First-principles data

orthorhombic LaYTe₃ (Cmcm, no. 63), N_Te, Wyckoff position 4c at (0, 0.91, 0.25), growth conditions giving the defect its lowest formation energy / r2SCAN+rVV10 with HSE06 band edges / formation energy (charge 0, Fermi level at VBM): 1.61 eV / formation energy (charge -1, Fermi level at VBM): 1.63 eV
tetragonal Ga₂TeSe₂ (I4₁md, no. 109), Va_Ga / HSE06 (remark: further charges may be stable) / (+1/-1) defect level above the top of the valence band: 0.78 eV / (+1/-1) defect level below the bottom of the conduction band: 1.74 eV / (-1/-2) defect level above the top of the valence band: 2.06 eV / (-1/-2) defect level below the bottom of the conduction band: 0.46 eV / (-2/-3) defect level above the top of the valence band: 2.06 eV / (-2/-3) defect level below the bottom of the conduction band: 0.46 eV
triclinic InSe₃ (P1, no. 1), Cl_Se, 1a (0.56, 0.9, 0.86) / HSE06 / (+1/-1) defect level above the top of the valence band: 1.07 eV / (+1/-1) defect level below the bottom of the conduction band: 0.34 eV
KInBr3 (P-3), Br vacancy, site 6g at 0.09 0.39 0.12 / DD-RSH-CAM / (+1/-1) defect level above the top of the valence band: 3.31 eV / (+1/-1) defect level below the bottom of the conduction band: 1.36 eV
tetragonal AuSn₃Se₂ (001) (I4/mmm, no. 139), outermost layer Se, subsurface Sn / r2SCAN+rVV10 / half the trace of the surface stress tensor (tensile positive): -0.2 N/m
Sr6TiO8 (Fm-3m), O vacancy, site 24e at 0.2 0 0, in the growth that favours it most / r2SCAN with HSE06 band edges (remark: further charges may be stable) / formation energy (charge +2, Fermi level at VBM): -6.29 eV / formation energy (charge +1, Fermi level at VBM): -3.46 eV / formation energy (charge 0, Fermi level at VBM): 0.55 eV
monoclinic Ca₂PtSnO₆ (P2₁/c, no. 14), Va_O, Wyckoff position 4e at (0.14, 0.2, 0.45) / r2SCAN with HSE06 band edges / 0–0 transition energy for electron capture starting from charge state +1: 1.64 eV / Franck–Condon relaxation energy on electron trapping by the +1 charge state: 0.70 eV / average phonon energy ⟨ħω⟩ for electron trapping at a defect of charge +1: 43 meV / lower limit of the Huang-Rhys parameter for electron capture at q = +1: 16.4 / configuration-coordinate crossing-point barrier for electron capture by the +1 charge state: 0.31 eV / emission peak energy for radiative electron capture in charge state +1: 0.94 eV
orthorhombic BaNb₈O₁₄ (110) (Pbam, no. 55), outermost layer Ba₂O₂, subsurface Nb and, on the other side, outermost layer Nb, subsurface 2 O / r²SCAN / average surface energy of the two slab faces: 1.33 J/m^2 / average isotropic surface stress (positive = tensile): -0.6 N/m